DFT results

Compound  Symmetry  System  Method  Remark  Result
the reaction H2* + Cl* → HCl* + H* on Ru/Si-terminated CsCl-type RuSi(110)  -  -  rev-vdW-DF2  -  r‡(H–H), breaking bond 1.17 Å; TS H···Cl distance (bond formation) 1.51 Å; magnitude of the TS imaginary frequency with the slab atoms held fixed 762 cm⁻¹; net Bader charge of the adsorbate at the transition state -0.34 e; ΔZPE‡ (forward) -0.09 eV
clean (110) surface of tungsten  -  one impact of a neutral 25 eV F atom, incident along the normal, aimed at a point 0.1 Å from the highest W atom, on a line that passes 0.10 Å from W at the top and 1.48 Å from W 2.1 Å below the top, slab at 0 K, depths below the host's highest atom, negative above it  r2SCAN molecular dynamics  the pseudopotentials make the closest collision's repulsion too high; one trajectory, not a mean  kinetic energy of the substrate at t = 23.2 fs 7.22 eV; kinetic energy of the substrate at t = 63.8 fs 3.27 eV; kinetic energy of the substrate at t = 147.8 fs 3.28 eV
non-crystalline In–Ga–Zn oxide with [In]:[Ga]:[Zn] = 3:1:1  -  O atom (bonded to 2 In and 1 Ga; 3.84 Å from the defect) at an O vacancy holding one H (charge +1; as H on metal; the missing O was bonded to 3 In; nearest metals In at 2.1 Å, In at 2.1 Å, In at 2.1 Å, Ga at 3.5 Å and In at 3.8 Å)  HSE06 on r2SCAN geometries  such values missed their lab check; a learned potential made the glass  ¹⁷O quadrupolar coupling constant C_Q 5.35 MHz
monoclinic Ga₂O₃  -  substitutional Si impurity at the Ga site (Si(Ga)), charge +1, at a 4-fold site of Ga, Cs symmetry  RPBE at r2SCAN's lattice  -  average Si–O bond length over 4 bonds to the defect Si 1.658 Å
ZnO (space group P63mc) doped with 2.6×10²¹ cm⁻³ Sb (6.25% of the Zn sublattice)  -  periodic array of neutral dopants, at the undoped r2SCAN lattice, site symmetry 1, no spin-orbit coupling  r2SCAN  the same calculation in HSE06 missed its lab check; another form is close in energy, and other methods may prefer it  absorption-edge blueshift of the pristine host in the rigid-band approximation (RBA) at equivalent electron doping 1.998 eV; rigid-band electron optical effective mass of the undoped host at equal carrier density 0.584 m_e; unscreened Drude plasma frequency of the pure host with equivalent rigid-band electron doping 2.50 eV
amorphous In-Ga-Zn oxide (In:Ga:Zn = 2:3:1)  -  O atom (neighbours Ga at 1.81 Å (which has 4 O), Ga at 1.84 Å (4 O), In at 2.45 Å (5 O); 2.97 Å from the defect) at an O vacancy (charge +1; the missing O was bonded to 2 In and 2 Ga; nearest metals In at 2.0 Å, In at 2.4 Å, Ga at 2.4 Å, Ga at 2.7 Å and Zn at 3.1 Å)  HSE06 on r2SCAN geometries  not checked against measurements; a learned potential made the glass; it may ionize in a larger cell; this form is never the stable one in HSE06  ¹⁷O Fermi contact term -53.5 MHz; smallest-magnitude ¹⁷O A-tensor principal component -45.7 MHz; principal ¹⁷O hyperfine coupling constant of intermediate magnitude -46.1 MHz; largest-magnitude principal component of the oxygen-17 hyperfine interaction -68.8 MHz
the gas-phase dissociation LaF⁺ → La⁺ + F  -  -  ωB97M-V//ωB97X-D3(BJ)  not checked against measurements; an atom's spin-orbit lowering may be too small  ΔE of dissociation at 0 K 6.65 eV
As substituting for Si at the Σ7 (321)[-111] symmetric tilt grain boundary in diamond-cubic Si  -  most stable site, charge 0, one solute atom per 1.66 nm²  r2SCAN  a carrier is delocalized, so it depends on the cell's size  closest As-Si separation at the solute atom 2.36 Å; Q_Bader(As solute) -0.97 e; atomic magnetic moment of the As solute, Hirshfeld partitioning 0.09 Bohr magnetons; V_Vor(As solute) 23.9 Å³
aqueous [Ce(HO₂)₃(H₂O)₃] complex  -  roughly tricapped trigonal prismatic, doublet, ligand bound by 3 O and 3 OH, protonated at coordinated O ×3; ligand, in any protonation state: peroxide  ωB97M-V/SMD//B3LYP-D4 with 12 explicit outer waters  -  net IAO charge on the outer-sphere waters -0.04 e
Y- and F-doped o-ZrO₂ (Pca2₁), Y on 3.12% of cation sites and F on 1.56% of anion sites  -  stress-free, one quasi-random Zr31YO63F cell  PBEsol  -  mean strain-clamped static permittivity, electronic plus ionic 26.0; κ along the long axis a (static, fixed strain) 22.4; constant-strain static dielectric constant, b-axis component 28.4; polar-axis (c) static dielectric constant, strain-clamped 27.3
bare Rh(111)  -  C atom (in C4MoO4; bonded to O and Mo, and to 3 Rh of the surface) of reacted Mo(CO)6 (split into C4MoO4 (on Rh) and 2 × CO (on Rh)), coverage 1.01 per nm²  r2SCAN ΔSCF on r2SCAN+rVV10 geometries  its lab check passed, but had no case like this; other products may be lower  carbon 1s electron binding energy below the Fermi level after calibration against a single experimental peak 285.28 eV
uncovered Mo(110) vs. NH₂/NH-terminated amorphous Si₃N₄ (4.3 and 4.3 per nm² respectively)  -  initial uptake of MoCl5 after the inhibitor diethyl disulfide (100 Pa; a layer with a one-molecule gap in each cell wherever it stays), precursor at 10 Pa  transition-state theory on r2SCAN+rVV10 (no better than guessing on published processes)  this method missed its lab check on sticking probabilities; first steps on ideal surfaces, not a film's selectivity; one patch of a glass that a learned potential made; the slab has a lower form; this approach missed its lab check on selectivity; uptake on Mo(110) is rough; uptake on Si3N4 may be too high  orders of magnitude by which uptake on Mo(110) is faster than on Si₃N₄ at 250 °C 0.0; orders of magnitude by which uptake on Mo(110) is faster than on Si₃N₄ at 400 °C 0.1; orders of magnitude by which uptake on Mo(110) is faster than on Si₃N₄ at 550 °C 0.5
isolated neutral Na–Co atom pair  -  lowest electronic state found, classical scattering by the repulsive part of the potential, by centre-of-mass energy  scalar-relativistic PBE0  not checked against measurements  elastic momentum-transfer cross section Qm at 100 eV 2.68 Å²; elastic momentum-transfer cross section Qm at 300 eV 1.52 Å²; elastic momentum-transfer cross section Qm at 1000 eV 0.713 Å²; elastic momentum-transfer cross section Qm at 3000 eV 0.331 Å²
model native oxide of Cu: Cu₂O(100), bridging OH coverage 5.6 per nm²  -  reaction OH* + Hacac → acac* + H2O (Hacac = acetylacetone (enol)), 1.43 nm² cell, gas at 10 Pa  transition-state theory on rev-vdW-DF2//r2SCAN+rVV10  this method missed its lab check on sticking probabilities  log10(r_net / s⁻¹) per site at 150 °C, competing reactions neglected -2.4; log10(r_net / s⁻¹) per site at 250 °C, competing reactions neglected -2.1; log10(r_net / s⁻¹) per site at 350 °C, competing reactions neglected -1.8; log10(r_net / s⁻¹) per site at 450 °C, competing reactions neglected -1.6
WOCl4 adsorbed on Ru(0001), with a quarter layer of O in hcp hollows (2×2)  -  coverage 0.99 per nm², reacted: split into WOCl3 (on O and Ru) and Cl (on Ru), 1 W-Cl bond opened  rev-vdW-DF2  not checked against measurements; other products may be lower  E_ads for reactive adsorption from the gas phase (negative if exothermic) -3.13 eV
gas-phase negative ion formation via e⁻ + WF₃(NH₂) → WF₂(NH₂)⁻ + F  -  -  CCSD(T)//ωB97X-D3(BJ)  not checked against measurements  thermodynamic energy threshold E_thr at 0 K 4.39 eV
dried amorphous SiO2, with strained, exposed Si and 1.4 free OH per nm²  -  surface Si atom (bonded to 4 O, and to N of the adsorbate; 1.5 Å below the adsorbate-free surface's top heavy atom) beside intact adsorbed N2H4, coverage 0.69 per nm²  r2SCAN+rVV10  one small patch, and a learned potential made the glass; the surface is metastable, as it has a lower form  minimum bond distance r_min(Si–O) 1.69 Å; distance from Si to its farthest bonded O neighbor 1.75 Å; Si–N bond length to the adsorbate 1.90 Å
4H-SiC  P6₃mc  B-vacancy pair (B(Si)–Va(C)), 4H polytype, charge -1, C1 symmetry  HSE06 at r2SCAN's lattice  -  average B–C bond length over 3 bonds to the defect B 1.636 Å
an extra Na atom in amorphous SiO2 of ordinary density, built by bond switching  -  charge 0, mean over cells' lowest sites  r2SCAN  this method missed its lab check; the glass is a bond-switching model; charge or spin leaves the guest in some cells  dNN of Na 2.49 Å
reaction SiCl₂Br₂(g) + e⁻ → SiCl₂Br⁺(g) + Br⁻(g) + e⁻  -  -  CCSD(T)//ωB97X-D3(BJ)  not checked against measurements  thermodynamic energy threshold E_thr at 0 K 8.33 eV
Ti₂AlN  P6₃/mmc  neutral vacant Al site (Va(Al)), removed Al referred to the pure element  PBEsol on rescaled r2SCAN geometries  not checked against measurements  formation energy 3.2 eV
trisilylamine adsorbed on bare amorphous InGaZnO4  -  coverage 0.86 per nm², intact  HSE06-D3//r2SCAN+rVV10  not checked against measurements; one small patch, and a learned potential made the glass; at best metastable, as a reacted form is lower in r2SCAN+rVV10  Ead (negative values indicate attraction to the surface) -2.01 eV
gas-phase oxidative addition RhCp + SiH2Cl2 → Rh(SiH2Cl)CpCl  -  -  ωB97X-D3(BJ)  -  q(Rh) (Hirshfeld, reactant 1) 0.23 e; bond distance d(Si–Cl) (reactant 2, reacting bond) 2.04 Å; Mayer bond index for the Si-Cl bond that reacts in the second reactant 1.18; Hirshfeld charge of the silicon atom in the second reactant 0.35 e
H₂ on Al/Ni-terminated NiAl(110) in the presence of preadsorbed CH₃ (8.5 × 10¹⁴ cm⁻²)  -  0.94 nm² cell  rev-vdW-DF2  -  length of the H–H bond in the adsorbed state 0.75 Å
ZnO  -  Al-vacancy pair (Al(Zn)–Va(Zn)), charge 0, spin 1/2, about C1 symmetry, nucleus: Zn with 4 O at 1.93 to 2.01 Å, 2.01 Å from the atom with the most spin  r2SCAN on HSE06 geometries  the isotropic part lacks core polarization  isotropic hyperfine coupling constant of ⁶⁷Zn -17.8 MHz; ⁶⁷Zn anisotropic hyperfine constant b (A∥ = a + 2b) 2.69 MHz
C at the Σ75 (3 -4 0)/(2 -11 10) 52.2° asymmetric GB in CsCl-type RuAl  -  lowest arrangement found, 1.5 solute atoms per nm²  RPBE  not checked against measurements  mean E_seg per solute atom (vs. most stable site in bulk RuAl, negative = bound) -1.39 eV
Ab Bc-stacked BN bilayer at 0° twist  -  at +2% biaxial strain, sites lettered from the bottom, anions in capitals  rev-vdW-DF2 with spin-orbit coupling  not checked against measurements  energy of the valence band top at K measured from the vacuum level above -5.964 eV; VBM weight on layer 1 from the bottom 100 %; VBM weight on layer 2 from the bottom 0.00 %; vacuum-aligned CBM at M (top-side vacuum reference) -1.632 eV; CBM weight on layer 1 from the bottom 35 %; CBM weight on layer 2 from the bottom 65 %
gas-phase dissociation AcOEt → OEt + CH3CO  -  parent molecule: ethyl acetate  B2GP-PLYP-D3(BJ)//ωB97X-D3(BJ)  not checked against measurements; a structure keeps a stray imaginary mode  BDE(0 K) 4.15 eV
GaN(0001), with three Cl for every four top Ga atoms  -  etch step *GaCl2 + HF(g) → *GaCl2-F + H (on 1 N) (HF splitting its H-F bond), 1.05 nm² cell  r2SCAN+rVV10  not checked against measurements; a barrierless path may exist; a higher saddle may lie on the way; other bonds change too; the polar slab has an unscreened field; the product isn't quite the equation's; the saddle covers only a later part of the step; the saddle covers only part of the step  reverse barrier 0.57 eV
BaPd₂Sb₂  I4/mmm  r2SCAN structure  r2SCAN + Boltzmann transport with a constant mean free path  this method missed its lab check; without dispersion, so weakly bound layers or chains may lie too far apart; the bands' parts of the mean Hall coefficient nearly cancel, so unequal scattering could change even its sign  apparent carrier conc. n_Hall at 295 K (from magnitude of avg. RH) 16.4 ×10²² cm⁻³; Hall mobility μH at 295 K per nanometer of mean free path 0.238 cm² V⁻¹ s⁻¹
amorphous SiOCN with 11% H (modelled as Si40O40N18C10H14)  -  reaction Si-N + HF → Si-F + H-N of one molecule with one Si-N bond, at one 1.73 Å bond picked for a low transition state, with the attacked Si bonded to 2 O, 1 N and 1 C, and the leaving N to 3 Si at angles of 107° and 135° to the bond, in the product  r2SCAN+rVV10  the glass is a bond-switching model; the attacked bond doesn't fully break  separation between the Si under attack and the departing N 1.94 Å; Si(attacked)–F(molecule) distance 1.71 Å; r(F_mol···H_transferred) 2.02 Å; d(N_leaving–H_transferred) 1.03 Å
zinc-blende GeSi  F-43m  Pb on Ge's site, ordered model, neutral, 1e20 defects/cm³  HSE06 (partly with r2SCAN force constants) + T-matrix and Boltzmann transport  the same calculation in r2SCAN missed its lab check; the real, disordered material conducts heat much less well  avg. phonon-defect scattering rate (ΔIFC only, f = 0.5 THz) 0.0014 ns⁻¹; avg. phonon-defect scattering rate (ΔIFC only, f = 1 THz) 0.023 ns⁻¹; avg. phonon-defect scattering rate (ΔIFC only, f = 1.5 THz) 0.14 ns⁻¹; avg. phonon-defect scattering rate (ΔIFC only, f = 2 THz) 0.87 ns⁻¹; avg. phonon-defect scattering rate (ΔIFC only, f = 3 THz) 38 ns⁻¹; avg. phonon-defect scattering rate (ΔIFC only, f = 4 THz) 21 ns⁻¹